DFT results

| crystal | system | functional | remark | result |
|---|---|---|---|---|
| oxygen vacancy near the a-HfO$_{2}$/a-InGa$_{3}$Zn$_{2}$O$_{8}$ interface | at a depth of 4.1 Å in amorphous InGa$_{3}$Zn$_{2}$O$_{8}$ from interface 1, with 1 Ga and 2 In nearest neighbors | HISS | one site in one model; the glass itself may hold the carrier; a nearby site is lower; a lower structure may be missing; the same calculation in HSE06 missed its lab check | +2/0 CTL referenced to the VBM of amorphous InGa$_{3}$Zn$_{2}$O$_{8}$ 3.64 eV |
| O vacancy with added N near the amorphous Al$_{2}$O$_{3}$/amorphous InGa$_{3}$Zn$_{2}$O$_{8}$ interface | depth in a-InGa$_{3}$Zn$_{2}$O$_{8}$ = 0.8 Å, relative to interface 2 | HISS | one site in one model; includes a wider rearrangement of the stack; the same calculation in HSE06 missed its lab check | +4/+3 CTL referenced to the VBM of amorphous InGa$_{3}$Zn$_{2}$O$_{8}$ 1.72 eV; +3/+1 CTL referenced to the VBM of amorphous InGa$_{3}$Zn$_{2}$O$_{8}$ 2.01 eV |